Simulation summary

| Crystal | Case | Functional | Remark | Sublimation entropy at 298 K and 1 bar [J/(mol K)] |
|---|---|---|---|---|
| sublimation In2(C5H10N)2(Me)4(s) → In2(C5H10N)2(Me)4(g) (C5H10N has SMILES [NH-]C1CCCC1) | molecular crystal, space group P21, hypothetical packing copied from the Al analogue | rev-vdW-DF2 | this method missed its lab check on differences between like compounds; probably too high, as the crystal has no thermal expansion or disorder; the real compound may be bridged, and far less volatile | 271 |
| solid (C5H4tBu)2MoH2 | 2 formula units per primitive cell of the P-1 molecular crystal | rev-vdW-DF2 | this method missed its lab check on differences between like compounds; probably too high, as the crystal has no thermal expansion or disorder | 232 |
| sublimation of BeCl2 | framework-type crystal in I41/acd with 16 f.u./primitive cell | rev-vdW-DF2 | this method missed its lab check on differences between like compounds; probably too high, as the crystal has no thermal expansion or disorder | 176 |
| solid B3N3Cl6 (SMILES ClB1N(Cl)B(Cl)N(Cl)B(Cl)N1Cl) | molecular crystal, space group R3, 1 formula unit per primitive cell | rev-vdW-DF2 | this method missed its lab check on differences between like compounds; probably too high, as the crystal has no thermal expansion or disorder | 203 |
| solid Mg(C8H20N2)(hfac)2 (C8H20N2 has SMILES CCN(CC)CCN(C)C) | type: molecular crystal, space group: P21/c, Z (primitive): 4, model: ordered (actual crystal disordered) | rev-vdW-DF2 | this method missed its lab check on differences between like compounds; probably too high, as the crystal has no thermal expansion or disorder | 258 |
| solid Re(C6H5O)(CO)3 (C6H5O has SMILES [O-]C=C1C=CC=C1) | 4 formula units per primitive cell of the P21/c molecular crystal | rev-vdW-DF2 | this method missed its lab check on differences between like compounds; probably too high, as the crystal has no thermal expansion or disorder | 221 |
| sublimation La2(OtBu)2(C5H5)4(s) → La2(OtBu)2(C5H5)4(g) | P21/c molecular solid, 2 f.u. in each primitive cell, hypothetical packing borrowed from the analogous erbium compound | rev-vdW-DF2 | this method missed its lab check on differences between like compounds; probably too high, as the crystal has no thermal expansion or disorder; a very soft mode may overstate the entropy and pressure | 256 |
| solid Fe(C8H7F3NOS)2(OtBu) (C8H7F3NOS has SMILES Cc1nc(C=C([O-])C(F)(F)F)sc1C) | 2 formula units per primitive cell of the P-1 molecular crystal | rev-vdW-DF2 | this method missed its lab check on differences between like compounds; probably too high, as the crystal has no thermal expansion or disorder; a very soft mode may overstate the entropy and pressure | 295 |